Relaxed structures from a DFT study of C on Si's site at the C core of the basal 30° Shockley partial in SiC (P63mc)

They can include metastable forms and reference structures, such as a clean host or a free molecule. Learned potentials proposed many of the starting structures, and made any amorphous part.

The defect in the dipole's cell (C449Si447, charge +2), relaxed in r2SCAN:
896
Lattice="19.1785 -20.1684 -0.681 18.2296 20.1684 0.7312 0 0 12.3107" pbc="T T T"
C 20.718 -0.31 0.028
Si 17.141 0.314 0.037
Si 20.817 -2.2 0.143
C 15.396 -0.331 0.087
C 17.271 -17.957 0.182
Si 20.84 -17.333 0.19
C 20.889 -15.442 0.244
C 20.897 -5.351 0.247
Si 19.103 -4.728 0.233
C 19.055 -2.831 0.164
C 24.449 -2.792 0.199
Si 15.489 -2.217 0.194
Si 26.233 -2.17 0.234
C 15.554 -15.433 0.278
Si 19.118 -14.807 0.254
C 19.141 -12.912 0.287
C 24.503 -12.929 0.312
Si 15.588 -12.283 0.321
Si 20.928 -12.29 0.289
C 15.592 -10.401 0.323
C 20.932 -10.398 0.302
Si 17.37 -9.769 0.301
Si 22.714 -9.766 0.323
C 17.361 -7.877 0.285
C 22.705 -7.861 0.319
Si 15.581 -7.258 0.299
Si 20.917 -7.245 0.286
C 15.561 -5.373 0.273
Si 13.78 -4.753 0.311
Si 24.474 -4.703 0.283
C 13.744 -2.865 0.273
Si 10.291 -2.278 0.339
C 13.806 -12.902 0.361
C 10.256 -10.39 0.427
C 26.289 -10.409 0.382
Si 12.037 -9.77 0.374
Si 28.072 -9.779 0.448
C 12.033 -7.89 0.356
Si 10.254 -7.28 0.417
Si 26.284 -7.226 0.391
C 10.253 -5.411 0.422
C 26.28 -5.307 0.36
C 28.067 -7.861 0.472
Si 8.493 -4.766 0.494
Si 29.891 -4.712 0.532
C 8.516 -2.874 0.533
C 31.668 -5.35 0.587
C 29.925 -2.797 0.584
Si 5.005 -2.219 0.649
Si 8.735 0.266 0.611
C 3.224 -2.843 0.662
Si 31.747 -2.2 0.672
C 5.084 -0.326 0.749
C 31.844 -0.298 0.812
Si 3.333 0.313 0.774
Si 35.424 0.322 0.826
Si 30.129 0.376 0.866
C 3.429 2.202 0.87
Si 7.057 2.786 0.94
Si 33.749 2.85 0.95
C 8.854 2.123 1.001
C 30.209 2.246 1.011
C 7.094 4.682 0.996
Si 5.307 5.335 0.962
Si 7.115 7.851 1.038
Si 28.5 2.946 1.146
Si 10.701 5.276 1.119
Si 32.025 5.382 1.063
C 10.691 7.198 1.122
C 12.489 4.639 1.243
C 28.478 4.795 1.165
Si 26.704 5.424 1.249
C 26.709 7.294 1.236
Si 12.471 7.841 1.203
Si 28.486 7.911 1.173
C 12.464 9.746 1.213
Si 24.926 10.406 1.228
C 24.93 12.285 1.223
Si 12.472 12.915 1.242
C 24.996 2.268 1.335
Si 12.519 2.719 1.338
C 23.181 4.757 1.331
Si 16.075 5.348 1.329
Si 21.397 5.379 1.349
C 16.053 7.243 1.283
C 21.384 7.267 1.313
Si 17.826 7.876 1.305
Si 23.151 7.903 1.288
C 17.817 9.765 1.292
C 23.15 9.779 1.267
Si 14.247 10.383 1.259
Si 19.595 10.401 1.292
C 14.251 12.288 1.277
C 19.603 12.293 1.298
Si 17.827 12.914 1.305
Si 23.159 12.914 1.269
C 17.852 14.805 1.334
C 23.177 14.795 1.299
Si 16.082 15.435 1.331
Si 21.413 15.433 1.334
C 14.346 2.188 1.423
C 19.706 2.217 1.437
Si 17.913 2.838 1.433
Si 23.207 2.878 1.387
C 17.866 4.726 1.362
C 16.13 17.333 1.389
Si 17.925 17.963 1.409
C 12.572 -0.301 1.513
Si 19.802 0.323 1.547
Si 25.089 0.394 1.487
C 18.001 19.859 1.488
C 18.058 -0.32 1.58
C 23.377 -0.294 1.556
Si 14.411 0.305 1.56
C 19.933 -17.959 1.714
Si 18.173 -17.327 1.73
C 16.393 -2.843 1.732
C 21.736 -2.818 1.704
Si 18.147 -2.209 1.69
Si 23.505 -2.188 1.705
C 18.216 -15.438 1.787
Si 16.452 -14.801 1.817
Si 21.796 -14.815 1.793
C 21.819 -12.916 1.826
Si 18.254 -12.287 1.831
Si 23.608 -12.297 1.848
C 18.259 -10.399 1.838
Si 20.039 -9.767 1.838
C 14.693 -7.878 1.847
C 20.03 -7.87 1.826
Si 18.246 -7.251 1.817
C 18.224 -5.362 1.782
C 23.582 -5.334 1.823
Si 16.439 -4.736 1.793
Si 21.78 -4.72 1.78
C 27.19 -2.742 1.838
Si 12.81 -2.205 1.769
C 16.471 -12.911 1.85
Si 12.925 -12.27 1.91
C 12.926 -10.397 1.905
C 23.609 -10.398 1.868
Si 14.703 -9.767 1.865
Si 25.394 -9.768 1.912
C 25.387 -7.852 1.92
Si 12.913 -7.262 1.882
Si 23.596 -7.237 1.862
C 12.893 -5.378 1.864
Si 11.115 -4.753 1.943
Si 27.184 -4.683 1.909
Si 9.364 -9.768 1.974
C 9.363 -7.896 1.961
Si 7.591 -7.267 2.019
Si 28.966 -7.237 2.029
C 7.603 -5.39 2.04
C 28.972 -5.321 2.043
C 11.069 -2.832 1.953
Si 5.842 -4.744 2.103
Si 32.581 -4.728 2.149
Si 7.675 -2.247 2.116
Si 29.016 -2.188 2.115
C 5.884 -2.851 2.161
C 32.624 -2.824 2.21
Si 2.352 -2.208 2.211
C 7.842 -0.359 2.197
Si 34.432 -2.204 2.253
C 2.422 -0.313 2.289
C 29.149 -0.273 2.348
C 34.508 -0.306 2.348
Si 0.671 0.319 2.308
Si 6.037 0.29 2.276
Si 32.758 0.335 2.375
C 6.129 2.176 2.445
Si 4.348 2.819 2.427
C 32.844 2.22 2.482
C 4.396 4.713 2.485
Si 9.782 2.732 2.623
Si 31.107 2.876 2.555
C 9.791 4.646 2.628
C 31.125 4.753 2.606
Si 8.002 5.307 2.559
C 8.008 7.219 2.584
C 27.591 2.336 2.71
Si 29.371 5.419 2.69
C 29.374 7.29 2.7
Si 9.794 7.84 2.65
C 9.788 9.749 2.677
Si 11.57 10.383 2.742
Si 27.602 0.541 2.758
C 25.824 4.794 2.81
Si 13.388 5.306 2.79
C 13.372 7.215 2.754
C 24.043 7.285 2.826
Si 15.15 7.858 2.809
Si 20.49 7.889 2.849
Si 25.815 7.911 2.78
C 15.141 9.754 2.804
C 20.485 9.772 2.83
C 25.815 9.78 2.759
Si 16.923 10.392 2.828
Si 22.261 10.407 2.81
C 11.569 12.296 2.767
C 16.93 12.29 2.839
C 22.268 12.293 2.81
Si 15.152 12.911 2.826
Si 20.495 12.917 2.838
C 11.601 2.135 2.894
C 22.355 2.232 2.944
Si 25.818 2.937 2.853
C 15.19 4.708 2.867
C 20.526 4.737 2.9
Si 18.74 5.363 2.894
Si 24.044 5.407 2.855
C 18.721 7.256 2.852
C 15.175 14.807 2.854
C 20.517 14.803 2.867
Si 18.751 15.435 2.883
C 18.795 17.33 2.938
C 17.036 2.206 2.98
Si 15.235 2.82 2.95
Si 20.567 2.851 2.963
C 15.373 -0.331 3.111
C 20.701 -0.311 3.103
C 26.036 -0.267 3.083
Si 17.129 0.312 3.083
Si 22.44 0.339 3.069
C 19.049 -2.832 3.243
Si 20.81 -2.201 3.222
Si 11.756 0.259 3.228
C 17.269 -17.956 3.258
Si 20.841 -17.332 3.265
C 20.889 -15.442 3.322
Si 19.118 -14.807 3.331
C 15.559 -5.368 3.345
C 20.895 -5.352 3.325
Si 19.1 -4.728 3.311
C 13.731 -2.845 3.312
C 24.441 -2.794 3.28
Si 15.481 -2.215 3.251
Si 26.223 -2.167 3.319
C 15.553 -15.432 3.354
C 13.806 -12.901 3.438
C 19.141 -12.912 3.365
C 24.5 -12.924 3.39
Si 15.588 -12.282 3.397
Si 20.927 -12.29 3.366
C 15.592 -10.401 3.398
C 20.932 -10.397 3.379
Si 17.369 -9.768 3.378
Si 22.714 -9.766 3.401
C 12.033 -7.889 3.433
C 17.36 -7.875 3.361
C 22.705 -7.863 3.396
Si 15.58 -7.255 3.375
Si 20.916 -7.246 3.364
C 26.278 -5.308 3.44
Si 13.777 -4.744 3.376
Si 24.471 -4.704 3.364
C 10.257 -10.388 3.504
C 26.288 -10.406 3.461
Si 12.037 -9.768 3.451
Si 28.071 -9.777 3.526
Si 10.253 -7.281 3.485
Si 26.283 -7.226 3.47
C 10.248 -5.413 3.491
C 28.066 -7.86 3.55
Si 8.477 -4.785 3.584
Si 29.889 -4.706 3.613
C 8.474 -2.915 3.646
Si 10.227 -2.314 3.596
C 31.667 -5.348 3.665
C 3.223 -2.843 3.733
C 29.919 -2.788 3.666
Si 5.005 -2.219 3.717
Si 31.741 -2.195 3.752
C 5.088 -0.325 3.79
Si 3.334 0.313 3.83
Si 8.59 0.265 3.846
C 31.829 -0.293 3.893
Si 35.423 0.323 3.9
C 3.43 2.202 3.945
Si 30.101 0.38 3.987
Si 7.038 2.803 4.024
Si 33.747 2.851 4.026
Si 5.301 5.342 4.041
C 8.813 2.14 4.088
C 30.197 2.253 4.092
C 7.082 4.695 4.075
Si 32.024 5.383 4.14
Si 7.112 7.856 4.117
C 10.21 -0.506 4.152
Si 28.479 2.952 4.247
C 28.479 4.806 4.241
Si 10.699 5.293 4.197
C 10.69 7.208 4.199
Si 28.486 7.913 4.249
C 12.501 4.682 4.328
Si 26.705 5.428 4.328
C 26.708 7.299 4.313
Si 12.473 7.842 4.279
C 12.465 9.747 4.29
C 23.15 9.78 4.344
Si 14.248 10.385 4.336
Si 24.926 10.407 4.305
C 24.931 12.287 4.298
Si 12.471 12.917 4.32
Si 23.159 12.914 4.344
C 24.985 2.26 4.413
Si 12.533 2.79 4.422
C 17.862 4.724 4.44
C 23.178 4.757 4.409
Si 16.07 5.346 4.406
Si 21.396 5.379 4.427
C 16.05 7.242 4.361
C 21.383 7.267 4.39
Si 17.824 7.876 4.383
Si 23.15 7.904 4.366
C 17.817 9.765 4.369
Si 19.595 10.401 4.37
C 14.251 12.29 4.355
C 19.603 12.293 4.376
Si 17.827 12.914 4.383
C 17.852 14.805 4.412
C 23.176 14.796 4.371
Si 16.082 15.436 4.408
Si 21.412 15.433 4.409
C 14.355 2.191 4.495
C 19.701 2.215 4.517
Si 17.908 2.835 4.511
Si 23.206 2.875 4.465
C 16.13 17.334 4.464
Si 17.925 17.963 4.486
C 23.343 -0.294 4.618
Si 19.785 0.321 4.623
Si 25.063 0.374 4.568
C 18 19.859 4.564
C 12.832 -0.363 4.707
C 18.029 -0.319 4.656
Si 14.523 0.3 4.65
C 19.935 -17.96 4.79
Si 18.173 -17.328 4.807
C 16.374 -2.837 4.809
C 21.727 -2.822 4.781
Si 18.133 -2.207 4.767
Si 23.492 -2.185 4.781
C 18.216 -15.439 4.864
Si 16.451 -14.801 4.894
Si 21.792 -14.811 4.872
C 16.47 -12.909 4.928
C 21.817 -12.913 4.904
Si 18.254 -12.287 4.909
Si 23.607 -12.296 4.928
C 18.258 -10.399 4.916
C 23.609 -10.397 4.947
Si 14.708 -9.771 4.943
Si 20.038 -9.767 4.916
C 14.705 -7.888 4.924
C 20.028 -7.87 4.904
Si 18.243 -7.25 4.895
Si 23.595 -7.238 4.94
C 12.928 -5.41 4.941
C 18.218 -5.36 4.86
C 23.579 -5.338 4.9
Si 16.43 -4.732 4.871
Si 21.777 -4.721 4.858
C 27.19 -2.74 4.913
Si 12.867 -2.253 4.868
Si 12.926 -12.266 4.988
C 12.928 -10.393 4.983
Si 25.393 -9.767 4.992
C 9.366 -7.888 5.04
C 25.386 -7.852 4.999
Si 12.931 -7.277 4.959
Si 11.153 -4.833 5.017
Si 27.185 -4.676 4.988
C 11.165 -3.005 5.018
Si 9.366 -9.764 5.053
Si 7.589 -7.273 5.101
Si 28.966 -7.235 5.106
C 7.591 -5.403 5.124
C 28.972 -5.321 5.121
Si 5.83 -4.753 5.182
Si 32.582 -4.727 5.225
C 5.845 -2.868 5.242
Si 7.603 -2.248 5.199
Si 29.014 -2.16 5.207
C 32.629 -2.825 5.283
Si 2.359 -2.208 5.289
Si 34.433 -2.203 5.328
C 7.614 -0.356 5.301
C 2.441 -0.313 5.366
C 34.516 -0.306 5.42
Si 0.679 0.318 5.385
Si 5.93 0.304 5.37
Si 32.769 0.336 5.449
C 29.141 -0.257 5.473
C 6.102 2.189 5.525
Si 4.336 2.832 5.507
C 32.845 2.223 5.557
Si 31.105 2.877 5.632
C 4.388 4.721 5.563
Si 8.003 5.308 5.636
Si 9.799 2.74 5.687
C 9.797 4.652 5.703
C 31.126 4.756 5.683
C 8.008 7.22 5.662
Si 9.793 7.843 5.729
C 27.584 2.376 5.781
Si 29.375 5.431 5.763
C 13.373 7.224 5.837
C 29.376 7.299 5.776
C 9.788 9.751 5.755
C 25.816 9.784 5.837
Si 11.57 10.384 5.82
C 11.569 12.297 5.844
C 10.243 -0.513 5.893
Si 25.828 2.941 5.917
C 15.188 4.711 5.949
C 25.819 4.802 5.886
Si 13.391 5.321 5.879
Si 24.044 5.41 5.931
C 18.72 7.255 5.929
C 24.041 7.288 5.903
Si 15.152 7.862 5.888
Si 20.49 7.888 5.927
Si 25.814 7.914 5.858
C 15.143 9.757 5.882
C 20.486 9.772 5.908
Si 16.924 10.393 5.905
Si 22.261 10.408 5.888
C 16.93 12.291 5.917
C 22.269 12.295 5.888
Si 15.152 12.912 5.903
Si 20.496 12.917 5.915
C 15.176 14.807 5.931
C 20.519 14.804 5.944
C 11.637 2.155 5.953
C 22.355 2.23 6.025
Si 15.23 2.822 6.033
Si 20.568 2.85 6.041
C 20.526 4.736 5.978
Si 18.74 5.362 5.971
Si 18.752 15.436 5.96
C 18.799 17.332 6.015
C 25.943 -0.286 6.088
Si 22.437 0.337 6.142
Si 27.579 0.558 6.137
C 17.033 2.207 6.064
C 15.383 -0.325 6.242
C 20.695 -0.312 6.183
Si 11.864 0.27 6.186
Si 17.133 0.314 6.192
C 17.27 -17.957 6.335
Si 20.839 -17.332 6.345
C 19.043 -2.831 6.32
Si 15.483 -2.213 6.349
Si 20.806 -2.202 6.299
C 15.553 -15.433 6.432
C 20.888 -15.442 6.4
Si 19.117 -14.807 6.409
C 19.141 -12.912 6.443
Si 20.927 -12.29 6.445
C 17.36 -7.875 6.441
Si 20.915 -7.246 6.442
C 15.559 -5.368 6.428
C 20.892 -5.352 6.403
Si 19.097 -4.727 6.389
Si 24.468 -4.705 6.44
C 13.735 -2.853 6.427
C 24.428 -2.803 6.354
Si 26.201 -2.151 6.373
C 13.805 -12.9 6.516
C 24.502 -12.928 6.468
Si 15.587 -12.282 6.476
C 15.592 -10.4 6.479
C 20.931 -10.397 6.458
C 26.288 -10.406 6.539
Si 12.038 -9.766 6.53
Si 17.369 -9.768 6.456
Si 22.713 -9.766 6.479
C 12.035 -7.885 6.511
C 22.704 -7.862 6.475
Si 15.581 -7.254 6.454
Si 26.283 -7.223 6.548
C 26.278 -5.304 6.518
Si 13.778 -4.746 6.466
Si 10.249 -2.314 6.49
C 10.258 -10.387 6.582
Si 28.071 -9.777 6.604
C 28.066 -7.859 6.628
Si 10.254 -7.279 6.573
C 10.25 -5.409 6.577
C 31.671 -5.351 6.742
Si 8.48 -4.781 6.65
Si 29.895 -4.707 6.688
C 8.488 -2.904 6.69
C 29.935 -2.799 6.738
Si 8.671 0.249 6.75
C 3.221 -2.843 6.818
Si 5.002 -2.22 6.805
Si 31.754 -2.195 6.827
C 5.078 -0.327 6.907
Si 3.33 0.313 6.931
C 31.875 -0.296 6.967
Si 35.425 0.322 6.977
Si 30.149 0.355 7.037
C 3.427 2.203 7.026
C 8.849 2.115 7.145
Si 7.052 2.787 7.093
Si 33.748 2.85 7.103
Si 5.305 5.336 7.118
C 30.202 2.248 7.166
C 7.091 4.684 7.15
Si 32.024 5.384 7.217
Si 7.113 7.855 7.195
Si 28.486 2.984 7.295
C 28.49 4.832 7.318
Si 10.697 5.292 7.278
C 10.69 7.207 7.278
Si 28.487 7.914 7.328
C 12.496 4.68 7.414
Si 26.709 5.432 7.401
C 16.051 7.244 7.439
C 26.708 7.302 7.39
Si 12.472 7.844 7.361
Si 23.15 7.903 7.444
C 12.465 9.748 7.369
C 17.817 9.765 7.447
C 23.149 9.779 7.423
Si 14.248 10.385 7.414
Si 19.595 10.401 7.448
Si 24.925 10.406 7.385
C 14.252 12.289 7.433
C 24.93 12.284 7.379
Si 12.473 12.916 7.397
Si 23.159 12.913 7.425
C 24.998 2.255 7.488
Si 12.521 2.784 7.509
Si 23.215 2.872 7.541
C 17.864 4.725 7.518
C 23.181 4.755 7.486
Si 16.073 5.348 7.485
Si 21.398 5.377 7.504
C 21.383 7.266 7.468
Si 17.825 7.876 7.461
C 19.603 12.294 7.454
Si 17.827 12.914 7.461
C 17.852 14.805 7.489
C 23.175 14.794 7.455
Si 16.082 15.436 7.485
Si 21.412 15.433 7.49
C 16.13 17.334 7.541
Si 25.065 0.361 7.626
C 14.339 2.191 7.582
C 19.704 2.216 7.596
Si 17.911 2.837 7.59
Si 17.926 17.963 7.563
C 18.002 19.859 7.64
C 18.044 -0.319 7.746
C 23.345 -0.298 7.709
Si 19.794 0.322 7.709
Si 18.14 -2.208 7.849
Si 14.442 0.302 7.762
C 19.933 -17.96 7.869
Si 18.172 -17.328 7.885
C 18.216 -15.439 7.942
Si 21.796 -14.816 7.949
C 18.221 -5.36 7.94
Si 21.777 -4.721 7.936
C 16.383 -2.838 7.894
C 21.727 -2.822 7.859
Si 23.494 -2.188 7.858
C 12.66 -0.345 7.861
Si 16.451 -14.801 7.972
C 16.471 -12.911 8.006
C 21.819 -12.917 7.981
Si 18.254 -12.287 7.987
Si 23.608 -12.297 8.005
C 18.259 -10.399 7.994
C 23.609 -10.398 8.024
Si 14.703 -9.765 8.021
Si 20.038 -9.767 7.994
C 14.694 -7.875 8.002
C 20.028 -7.87 7.982
Si 12.914 -7.255 8.039
Si 18.244 -7.249 7.973
Si 23.595 -7.237 8.019
C 12.894 -5.367 8.025
C 23.579 -5.336 7.98
Si 16.434 -4.732 7.951
C 27.205 -2.721 7.98
Si 12.822 -2.224 7.964
Si 12.926 -12.267 8.067
C 12.928 -10.394 8.06
Si 9.365 -9.769 8.131
Si 25.394 -9.768 8.069
C 9.363 -7.896 8.117
C 25.387 -7.852 8.076
Si 11.112 -4.749 8.1
Si 27.19 -4.667 8.06
C 11.065 -2.824 8.107
Si 7.59 -7.27 8.178
Si 28.966 -7.235 8.183
C 7.6 -5.396 8.201
C 28.974 -5.321 8.197
Si 5.841 -4.747 8.26
Si 32.584 -4.729 8.303
C 5.88 -2.854 8.318
Si 7.671 -2.257 8.273
Si 29.051 -2.17 8.279
C 32.631 -2.826 8.364
Si 2.353 -2.208 8.368
Si 34.436 -2.204 8.408
C 7.841 -0.368 8.359
C 2.425 -0.313 8.449
Si 6.037 0.287 8.437
C 34.524 -0.307 8.504
Si 0.672 0.319 8.466
Si 32.778 0.332 8.53
Si 27.645 0.554 8.516
C 29.279 -0.293 8.574
C 6.129 2.174 8.6
C 32.85 2.22 8.635
Si 4.349 2.818 8.582
C 4.397 4.712 8.641
Si 31.109 2.873 8.702
Si 8.003 5.304 8.714
C 8.009 7.217 8.739
Si 9.781 2.724 8.775
C 9.791 4.641 8.78
C 31.127 4.754 8.762
Si 29.377 5.429 8.844
Si 9.794 7.84 8.808
C 9.788 9.749 8.833
C 27.624 2.373 8.861
C 13.373 7.218 8.918
C 29.377 7.299 8.859
Si 25.816 7.912 8.935
C 25.816 9.781 8.916
Si 11.57 10.384 8.898
C 11.569 12.296 8.922
C 11.604 2.136 9.047
Si 25.852 2.932 8.987
C 15.191 4.71 9.026
C 25.828 4.795 8.96
Si 13.391 5.311 8.96
Si 18.742 5.362 9.049
Si 24.05 5.405 9.006
C 18.721 7.255 9.007
C 24.043 7.285 8.98
Si 15.152 7.86 8.966
Si 20.491 7.888 9.004
C 15.142 9.755 8.96
C 20.486 9.772 8.986
Si 16.924 10.392 8.983
Si 22.261 10.407 8.966
C 16.931 12.29 8.995
C 22.268 12.293 8.967
Si 15.153 12.911 8.981
Si 20.496 12.917 8.994
C 15.178 14.807 9.009
C 20.518 14.803 9.023
Si 18.751 15.436 9.038
C 17.036 2.206 9.138
C 22.36 2.23 9.102
Si 15.237 2.823 9.11
Si 20.571 2.851 9.119
C 20.528 4.736 9.056
C 18.795 17.331 9.094
C 26.074 -0.245 9.197
Si 22.449 0.34 9.225
C 15.365 -0.328 9.315
C 20.708 -0.311 9.269
Si 17.127 0.313 9.263
C 17.271 -17.958 9.415
Si 20.842 -17.334 9.421
C 19.05 -2.831 9.401
C 24.45 -2.788 9.427
Si 15.48 -2.213 9.424
Si 20.812 -2.201 9.379
Si 26.234 -2.136 9.449
C 15.553 -15.433 9.51
C 20.89 -15.444 9.477
Si 19.118 -14.808 9.487
C 19.141 -12.913 9.52
C 24.501 -12.927 9.546
Si 20.927 -12.29 9.522
C 20.931 -10.398 9.535
Si 17.369 -9.768 9.534
C 17.359 -7.874 9.517
Si 15.579 -7.253 9.532
Si 20.916 -7.245 9.52
C 15.556 -5.365 9.504
C 20.895 -5.352 9.482
Si 13.774 -4.74 9.548
Si 19.1 -4.727 9.467
Si 24.476 -4.698 9.515
C 13.727 -2.835 9.504
Si 11.781 0.27 9.473
C 13.806 -12.901 9.594
Si 15.588 -12.283 9.553
C 15.592 -10.401 9.553
C 26.289 -10.41 9.617
Si 12.037 -9.768 9.606
Si 22.713 -9.767 9.557
C 12.034 -7.889 9.588
C 22.704 -7.862 9.553
Si 10.254 -7.28 9.641
Si 26.285 -7.223 9.623
C 10.25 -5.411 9.648
C 26.282 -5.303 9.591
C 10.257 -10.388 9.662
Si 28.072 -9.778 9.682
C 28.067 -7.86 9.705
Si 8.481 -4.782 9.739
C 31.672 -5.354 9.82
Si 29.896 -4.715 9.766
C 8.483 -2.909 9.801
C 29.938 -2.811 9.823
Si 10.238 -2.302 9.759
C 3.226 -2.842 9.891
Si 5.009 -2.22 9.876
Si 31.757 -2.197 9.909
C 5.103 -0.326 9.957
Si 3.343 0.311 9.991
Si 8.618 0.26 10.006
C 31.878 -0.298 10.06
Si 35.426 0.321 10.059
Si 30.154 0.36 10.094
C 3.433 2.2 10.101
C 8.816 2.131 10.24
C 30.22 2.242 10.247
Si 7.043 2.797 10.178
Si 33.749 2.85 10.181
C 7.086 4.689 10.23
Si 5.304 5.339 10.197
C 10.251 -0.489 10.344
Si 32.025 5.383 10.294
Si 7.114 7.85 10.273
Si 28.507 2.951 10.359
C 28.488 4.805 10.401
Si 10.703 5.277 10.354
C 10.692 7.198 10.355
Si 12.472 7.841 10.439
Si 28.487 7.912 10.408
C 12.465 9.746 10.447
C 12.499 4.654 10.496
Si 26.711 5.424 10.477
C 16.052 7.243 10.517
C 21.385 7.267 10.546
C 26.71 7.296 10.468
Si 17.826 7.876 10.539
Si 23.152 7.902 10.52
C 17.817 9.765 10.525
C 23.15 9.779 10.501
Si 14.248 10.383 10.492
Si 19.595 10.401 10.526
Si 24.926 10.407 10.462
C 14.253 12.287 10.51
C 19.603 12.293 10.532
C 24.931 12.287 10.457
Si 12.474 12.914 10.475
Si 17.827 12.914 10.539
Si 23.16 12.914 10.501
C 23.177 14.796 10.529
C 25.004 2.27 10.561
Si 12.538 2.745 10.594
Si 23.215 2.877 10.616
C 17.865 4.725 10.596
C 23.183 4.756 10.563
Si 16.074 5.347 10.563
Si 21.4 5.379 10.581
C 17.852 14.805 10.568
Si 16.082 15.435 10.564
Si 21.413 15.434 10.566
C 16.131 17.333 10.622
Si 17.926 17.963 10.643
Si 25.113 0.396 10.678
C 14.364 2.193 10.655
C 19.705 2.216 10.673
Si 17.911 2.837 10.668
C 18.003 19.858 10.723
C 18.042 -0.319 10.82
C 23.393 -0.291 10.786
Si 19.795 0.322 10.784
C 19.936 -17.961 10.947
C 21.741 -2.817 10.936
Si 18.14 -2.207 10.925
Si 23.511 -2.186 10.933
Si 14.493 0.31 10.862
Si 18.174 -17.329 10.963
C 18.217 -15.44 11.02
Si 16.452 -14.801 11.05
Si 21.794 -14.813 11.027
C 18.221 -5.361 11.017
Si 16.433 -4.733 11.029
Si 21.782 -4.719 11.012
C 16.382 -2.839 10.969
C 16.471 -12.91 11.084
C 21.818 -12.915 11.059
Si 12.926 -12.27 11.144
Si 18.254 -12.287 11.064
Si 23.608 -12.298 11.083
C 12.927 -10.396 11.138
C 18.258 -10.399 11.071
C 23.61 -10.398 11.102
Si 14.707 -9.773 11.098
Si 20.038 -9.768 11.071
Si 25.394 -9.768 11.146
C 14.704 -7.891 11.08
C 20.028 -7.87 11.06
Si 12.929 -7.281 11.116
Si 18.244 -7.25 11.051
Si 23.597 -7.235 11.094
C 12.926 -5.415 11.101
C 23.584 -5.333 11.055
Si 27.187 -4.677 11.138
C 27.198 -2.734 11.063
Si 12.855 -2.229 11.065
C 12.752 -0.297 11.062
Si 9.365 -9.765 11.208
C 9.366 -7.887 11.196
C 25.388 -7.851 11.152
Si 11.154 -4.832 11.175
C 11.167 -3.006 11.18
Si 7.591 -7.268 11.258
Si 28.966 -7.238 11.261
C 7.596 -5.395 11.283
C 28.973 -5.325 11.275
Si 5.834 -4.75 11.339
Si 29.027 -2.187 11.342
Si 32.583 -4.73 11.381
C 5.855 -2.864 11.4
C 32.631 -2.829 11.445
Si 2.359 -2.208 11.445
Si 7.618 -2.244 11.356
Si 34.436 -2.205 11.487
C 7.665 -0.356 11.477
C 2.442 -0.313 11.522
Si 0.68 0.317 11.542
Si 5.962 0.3 11.536
C 29.179 -0.278 11.582
C 34.522 -0.308 11.586
Si 32.778 0.332 11.607
C 6.111 2.186 11.682
C 32.852 2.219 11.717
Si 4.341 2.828 11.663
C 4.392 4.717 11.719
Si 9.822 2.682 11.842
Si 31.116 2.875 11.778
C 31.128 4.753 11.841
Si 8.013 5.289 11.791
C 8.014 7.208 11.817
Si 27.619 0.54 11.897
C 27.602 2.336 11.93
C 9.816 4.615 11.858
Si 29.375 5.421 11.921
C 29.375 7.291 11.937
Si 9.796 7.836 11.884
C 9.788 9.747 11.91
C 25.827 4.793 12.04
Si 13.389 5.307 12.036
C 13.373 7.216 11.993
Si 15.151 7.858 12.043
Si 25.817 7.911 12.013
C 15.142 9.754 12.038
C 25.817 9.781 11.993
Si 11.57 10.382 11.975
Si 22.261 10.407 12.044
C 11.569 12.295 11.999
C 22.269 12.294 12.044
C 10.431 -0.421 12.055
C 11.67 1.951 12.121
Si 25.827 2.938 12.073
C 15.191 4.712 12.105
C 20.529 4.737 12.132
Si 18.742 5.363 12.127
Si 24.047 5.406 12.085
C 18.722 7.255 12.085
C 24.044 7.284 12.058
Si 20.491 7.888 12.082
C 20.486 9.772 12.063
Si 16.924 10.391 12.061
C 16.93 12.289 12.072
Si 15.153 12.91 12.059
Si 20.496 12.917 12.071
C 15.177 14.806 12.088
C 20.519 14.804 12.1
Si 18.752 15.436 12.116
C 17.036 2.207 12.219
C 22.363 2.232 12.177
Si 15.235 2.826 12.19
Si 20.572 2.851 12.195
C 18.799 17.331 12.172
C 26.065 -0.263 12.321
C 11.853 0.236 12.287
Si 22.462 0.342 12.298
